Calculated properties

Task: estimate the hybrid DFT (HSE06) result for Hg1 Se4 Zn3 (Amm2).
Answer: computed bandgap energy 1.40 eV